DFT results

When Zr(Ti) (12-fold site) in monoclinic Ti4Ga2AlGe5 (No. 5) (sublattice concentration 1/16) is calculated with DFT-HSE06, the substitution energy E_sub is -0.61 eV. We ran EAM (force field) on the (0001) rhombohedral TiMo4 surface (No. 166) (slab thickness = 18.1 Å) and found that its surface formation energy is 2.76 J m-2. When the (11-20) rhombohedral Y4CuZn2Ga surface (No. 166) (slab thickness = 12.4 Å) is calculated with HSE03, the E_vac − EF is 3.56 eV. We ran DFT-r2SCAN on Rh(Co) (next to 1 Fe, 4 Sb and 3 Sc) in orthorhombic ScFeCo2Sb2 (No. 31) (sublattice concentration 1/8) and found that its a-axis length is 4.233 Å, its lattice constant b is 8.318 Å, its lattice constant c is 5.980 Å, its average bond length at the dopant site (8 nearest neighbors) is 2.651 Å and its volume change per atom is 1.644 %. When tetragonal La3Cu (No. 123) is calculated with DFT-r2SCAN, the electronic density of states near the Fermi level (within about 0.2 eV) is 1.384 states/eV per atom and the average Fermi velocity is 3.266 10⁵ m/s. When CaNi2P4 (Fddd) is calculated with DFT-PBEsol, the wavenumber of the lowest-lying optical phonon at the Brillouin zone centre (negative if imaginary) is 77.12 cm^-1. We ran r2SCAN+D3(BJ) on V(Sr)^{×} (7-fold site) in triclinic Sr3AuSn3 (No. 2) (28-site supercell, all Δμ = 0 relative to the elemental phases) and found that its defect formation enthalpy ΔHf is 2.96 eV. We ran revTPSS on the (010) surface of HgSbTeI (Cm) (4.2 Å film) and found that its E_vac − E_CBM is 3.39 eV. We ran DFT-PBEsol on the (100) orthorhombic GaAl4PAs4 surface (No. 44) (slab thickness = 8.0 Å) and found that its E_vac − E_CBM is 4.25 eV. We ran MACE-MPA-0 (machine-learned potential) on orthorhombic HfAl2Ga (No. 22) and found that its average volume per atom is 16.8 Å3/atom. When monoclinic CdHgZn2S3Se (No. 8) is calculated with vdW-DF-cx, the orientationally averaged effective hole mass (harmonic average) is 0.266 m_0 and the alloy formation enthalpy from the Cm parent compounds Hg2Zn2S3Se and Cd2Zn2S3Se is -0.454 meV per atom. We ran DFT-r2SCAN on monoclinic KAlSe2 (No. 15) and found that its average volume per atom is 30.1 Å3/atom. When Rb5AgAs2 (R-3m) is calculated with DFT-r2SCAN, the formation energy per atom is -0.44 eV/atom. When the (10-11) trigonal Fr2BiF6 surface (No. 164) (slab thickness = 7.6 Å) is calculated with DFT-r2SCAN, the mean nearest-neighbour (NN) spacing is 2.366 Å, the slab thickness between the outermost nuclei is 6.462 Å and the shortest interatomic distance d_min is 2.110 Å. When rhombohedral Co5NiCu (No. 160) is calculated with EAM (force field), the average volume per atom is 11.2 Å3/atom. We ran DFT-PBEsol on Li3TbBi2 (P-3m1) and found that its magnetization M is 0.97 Bohr magnetons per atom. We ran rev-vdW-DF2 on α-TiCr2 and found that its electronic density of states near the Fermi level (within about 0.4 eV) is 0.673 states/eV per atom. We ran DFT-PBEsol on orthorhombic Ca2IrPdZn (No. 44) and found that its calculated electronic band gap is 0.00 eV. We ran DFT-r2SCAN on the (110) surface of Y3RuAu2 (P4/mmm) (9.8 Å film) and found that its surface formation energy is 1.24 J m-2. When orthorhombic Ti4N (No. 65) is calculated with r2SCAN-L (remark: doubtful: it includes the strain energy of another functional's geometry), the formation energy per atom is -0.82 eV/atom. When O(i)^{×} in trigonal BaRhBiO6 (No. 149) (27-site supercell, all Δμ = 0 relative to the elemental phases) is calculated with DFT-PBEsol, the defect formation enthalpy ΔHf is 0.53 eV. When a sheet of HfZrS3Se (C2/m) (1 layer) is calculated with HSE06+D3, the calculated electronic band gap is 1.57 eV. When the (100) surface of Zr2ZnN (Cmcm) (8.1 Å film) is calculated with DFT-r2SCAN, the mean nearest-neighbour (NN) spacing is 2.282 Å, the slab thickness between the outermost nuclei is 6.668 Å and the shortest interatomic distance d_min is 2.085 Å. When tetragonal NbMo8 (No. 139) is calculated with DFT-PBEsol, the average volume per atom is 15.5 Å3/atom. We ran MACE-MPA-0 (machine-learned potential) on ScPd2Cu (I4/mmm) and found that its elastic constant C44 is 67.14 GPa, its isotropic Poisson ratio (VRH) is 0.329, its polycrystalline longitudinal sound velocity is 4.800 km s⁻¹, its transverse elastic wave velocity in the polycrystal is 2.424 km s⁻¹ and its Debye characteristic temperature from elastic data is 323.0 K. We ran SOGGA on Ge(Si) (3-fold site) in orthorhombic CeCoSi2 (No. 63) (sublattice concentration 1/16) (remark: doubtful: the result may have an error that comes from the set-up or the analysis) and found that its electronic density of states near the Fermi level (within about 0.4 eV) is 1.135 states/eV per atom. When hexagonal YRhZn (No. 189) is calculated with DFT-r2SCAN, the formation energy per atom is -0.74 eV/atom. When trigonal RbNaPtC6N6 (No. 149) is calculated with DFT-PBEsol, the one-third of the trace of the high-frequency dielectric tensor is 2.375, the static refractive index n(0) averaged over directions is 1.541 and the birefringence n∥ − n⊥ relative to the optic axis is 0.028. We ran DFT-PBEsol on tetragonal NbW2CrN2 (No. 99) and found that its electronic density of states near the Fermi level (within about 0.4 eV) is 0.362 states/eV per atom. When Bi(Ni) in hexagonal Cs2Ni3S4 (No. 194) (sublattice concentration 1/12) is calculated with DFT-PBEsol (remark: doubtful: the moment doesn't fit the electron count, so bands are partly filled on this k-mesh), the calculated maximum gap around the Fermi energy is 0.397 eV and the calculated energy of the lowest unoccupied state relative to the highest occupied state is 0.000 eV. When cubic CaPd7 (No. 225) is calculated with optB86b-vdW, the electronic density of states near the Fermi level (within about 0.4 eV) is 1.181 states/eV per atom. We ran DFT-r2SCAN on RhCo3Ni2Al6 (C2/m) (remark: doubtful) and found that its average volume per atom is 11.9 Å3/atom.